DFT results

- Ge3As2Se6 (space group R-3m), (0001) surface, ending in Se over As: r2SCAN+rVV10 outer atoms move out from slab middle (Se) -0.01 Å
- LaCo5P3 (space group Cmcm), (100) surface, ending in LaCo5P3 over LaCo5P3: r2SCAN outer atoms move out from slab middle (P) 0.03 Å, outer atoms move out from slab middle (La) 0.03 Å
- MgKP(1 0 3) surface (space group P4/nmm), terminated by KP over Mg: r2SCAN outer atoms move out from slab middle (P) -0.14 Å, outer atoms move out from slab middle (K) 0.10 Å
- Au3Pd4Mg(1 0 1) surface (space group I4/mmm), terminated by half a plane of Au over Pd, Au, Pd and Mg: r2SCAN outer atoms move out from slab middle (Au) -0.17 Å
- HgPd5Se(1 0 1) surface (space group P4/mmm), terminated by half a plane of Pd over Pd and Pd: r2SCAN outer atoms move out from slab middle (Pd) -0.32 Å
- CsKMo3O10 (space group P-1), (001) surface, ending in O over Cs: r2SCAN outer atoms move out from slab middle (O) -0.08 Å
- NaH2AsO4·H2O(1 0 -1) surface (space group P21/m), terminated by O over H and H: r2SCAN+rVV10 outer atoms move out from slab middle (O) -0.10 Å
- dimolybdenum nitride(0001) surface (space group P63/mmc), terminated by half a plane of N over Mo: r2SCAN outer atoms move out from slab middle (N) -0.38 Å